With r²SCAN-L, we obtain for Nb₆VAl intermetallic (space group Pm3̄) an average DOS within approximately ±0.4 eV of the Fermi level of 1.093 states/eV per atom.